| Compound | Symmetry | Case | Method | Remark | Result |
|---|---|---|---|---|---|
| Cu4Zn3 | I4/mmm | Ga substituting for Zn (next to 6 Cu and 8 Zn), 1 in 15 | WC | - | density of states within about 0.4 eV of the Fermi level 0.252 states/eV per atom |
| Ti5Ru8Al3 | P2/m | neutral Ru-on-Ti antisite (next to 1 Al, 8 Ru and 5 Ti), 32-atom cell, from the pure elements | optB88-vdW | doubtful: it includes the strain energy of another functional's geometry | formation energy 2.61 eV |